Computed values

bare Si0.5Ge0.5(100), with buckled dimers (p(2×2)) versus amorphous SiO2 with 4.1 OH per nm², initial uptake of methylsilane with no inhibitor, precursor at 10 Pa / transition-state theory on optB88-vdW//r2SCAN+rVV10 (no better than guessing on published processes) (remark: r2SCAN+rVV10 missed its lab check on sticking probabilities; first steps on ideal surfaces, not a film's selectivity; one patch of a glass that a learned potential made; the limits are for a further step that takes 1 s or no time; the slab has a lower form; this approach missed its lab check on selectivity) / lower limit of log10 of the uptake rate on bare SiGe over that on SiO2 (500 °C) 4.2 / lower limit of log10 of the uptake rate on bare SiGe over that on SiO2 (600 °C) 2.4 / upper limit of log10 of the uptake rate on bare SiGe over that on SiO2 (500 °C) 6.7 / upper limit of log10 of the uptake rate on bare SiGe over that on SiO2 (600 °C) 6.1